DFT results

Compound & Space group & System & Theory & Formation energy [eV/atom] & expt. \\
\hline
K$_4$Cu$_4$Co$_3$S$_8$ & P1 & - & r2SCAN & -0.76 & - \\
Ni$_2$F$_5$ & C2/c & - & r2SCAN+U & -1.94 & - \\
HfZrNi$_2$Si$_2$ & P2$_1$/m & nonmagnetic calculation & PBE & -0.91 & - \\
dicesium chromate (Cs$_2$CrO$_4$) & Cmc2$_1$ & - & r2SCAN & -2.13 & Cs2CrO4 (orthorhombic, Pnma): formation enthalpy = -1429 kJ/mol \\
CoMnS$_2$ & Pmc2$_1$ & - & r2SCAN+rVV10 & -0.77 & - \\
NaLi$_2$Pb & Fm$\bar{3}$m & - & r2SCAN & -0.32 & - \\
Ba$_2$AuBi & Fm$\bar{3}$m & nonmagnetic calculation & r2SCAN+rVV10 & -1.03 & - \\
TaWOs & P4mm & - & r2SCAN & -0.14 & - \\
HfCoGa & P$\bar{6}$2m & - & r2SCAN & -0.51 & - \\
BaGaAl & P$\bar{6}$m2 & - & r2SCAN & -0.44 & - \\
Sc$_2$MnIr & Fm$\bar{3}$m & - & r2SCAN & -0.61 & - \\
salt of tartar (K$_2$CO$_3$) & P2$_1$/c & - & r2SCANh & -1.92 & formation enthalpy = -273.93 kcal/mol (monoclinic) \\